Computed values

InGaZnO4 (R3m) with Re on 11.1% of the Zn sites (1.4×10²¹ cm⁻³), crystal with Ga and Zn in separate layers, periodic array of neutral dopants, at the undoped r2SCAN lattice, site symmetry 1, no spin-orbit coupling; TASK on r2SCAN geometries (remark: not checked against measurements; another form is close in energy, and other methods may prefer it); computed band-centre energy of the second-lowest majority-spin gap-state band, referenced to the VBM: 1.27 eV; computed lowest energy of the second-lowest majority-spin impurity band in the forbidden gap, measured from the valence-band maximum: 1.26 eV; computed maximum energy of the second-lowest majority-spin in-gap impurity band above the VBM: 1.29 eV; occupation of the second majority-spin in-gap impurity band counted up from the lowest: 100 %; Re projection of the second majority-spin impurity band up from the bottom of the gap: 65 %; proportion of the second-lowest in-gap impurity band localised on the neighbours of Re (majority spin): 22 %